DFT results

[rev-vdW-DF2] Ni(CH3CH(CH3)NCHCHNC(CH3)CH3)(iPr-dad) adsorbed on Ni/Si-terminated NiSi(111) precovered with 13.0 Si per nm², 1.54 nm² cell, iPr-dad: 1,4-diisopropyl-1,4-diazabutadiene (remark: the surface itself rearranges; the search may have missed a lower arrangement of the layer): minimum bond length from adsorbed-species nickel to surface silicon = 2.30 angstrom, minimum bond length from adsorbed-species nitrogen to surface silicon = 1.76 angstrom, minimum bond length from adsorbed-species carbon to surface silicon = 1.98 angstrom, longest C-C bond length in the adsorbate = 1.53 angstrom, maximum C–N bond distance in the adsorbate = 1.50 angstrom, d(Ni–C) in the adsorbate = 2.21 angstrom
[rev-vdW-DF2] Ni(CH₂CHCH₂)(CH₂CCH₂) adsorption on Ni-terminated δ-Ni₂Si(100), axes ordered b < a < c: minimum bond length from adsorbed-species nickel to surface silicon = 2.30 angstrom, minimum Ni(ads)-Ni(surf) bond distance = 2.56 angstrom, minimum bond length from adsorbed-species carbon to surface nickel = 2.00 angstrom, longest C-C bond length in the adsorbate = 1.47 angstrom, maximum Ni–C bond distance in the adsorbate = 2.01 angstrom
[rev-vdW-DF2] Ni(CH2CCH2) adsorbed on Si-terminated NiSi2(111): minimum bond length from adsorbed-species nickel to surface silicon = 2.25 angstrom, minimum Ni(ads)-Ni(surf) bond distance = 2.59 angstrom, minimum bond length from adsorbed-species carbon to surface silicon = 1.90 angstrom, maximum Ni–C bond distance in the adsorbate = 2.15 angstrom, maximum C–H bond distance in the adsorbate = 1.11 angstrom, longest C-C bond length in the adsorbate = 1.54 angstrom